Calculated properties

[PBE0-D3(BJ) on r²SCAN+rVV10 geometries] non-crystalline Al₂O₃, one Ar atom, lowest-energy solute site in one amorphous cell, centred 2.3 Å from the nearest atom of the solute-free host, minimum solute–host separation r(Ar–Al) = 2.47 Å (remark: not checked against measurements; a learned potential made the glass): solution energy (from the free gas, negative if bound) = 1.71 eV
[rev-vdW-DF2] the reaction AlH(Me-amd)* → AlH* + Me-amd* on Ru(0001), Me-amd: N,N'-dimethylacetamidinate (remark: this method missed its lab check): activation barrier from the adsorbed reactant = 0.60 eV